First-principles data

Calculations on the polar Pca2₁ phase of HfO2 with 3.12 cat.% Mg and 3.12 cat.% Mo (fully relaxed Hf30MgMoO64 supercell, one special quasi-random structure) with r2SCAN+rVV10 yield an effective coordination number of Mg of 6.3, a mean bond length of Mg of 2.157 Å, an effective coordination number of Hf of 6.7, a mean bond length of Hf of 2.127 Å, an effective coordination number of Mo of 6.2 and a mean bond length of Mo of 1.965 Å. Calculations on the polar Pca2₁ phase of HfO2 with 6.25 cat.% Mg and compensating vacancies on 3.12% of O sites (epitaxial constraint: polar phase (001), biaxial strain -2%, orientation of lowest energy for this phase, 1 SQS, Hf30Mg2O62) with r2SCAN+rVV10 yield an effective coordination number of Mg of 5.2, a mean bond length of Mg of 2.068 Å, an effective coordination number of Hf of 6.6, a mean bond length of Hf of 2.120 Å, an effective coordination number of O of 3.4 and a mean bond length of O of 2.117 Å.